{"compound": "Cd₃Be₃S₅Se", "space_group": "P3m1", "system": "-1% uniaxial strain along [0001]", "method": "r²SCAN", "volume [Å^3/atom]": 20.1}
{"compound": "IrCo₂Ni", "space_group": "P4/mmm", "system": "at 16 GPa", "method": "r²SCAN", "remark": "doubtful; without LO-TO splitting", "ω_max(Γ) [cm^-1]": 281}